Computed values

When PbCO3 (R3m) is calculated with r2SCAN+rVV10, the magnetic moment is 0.00 μB per atom.

When Au$_{4}$Sn$_{5}$ (Imm2) is calculated with r2SCAN+rVV10, the magnetic moment is 0.00 μB per atom.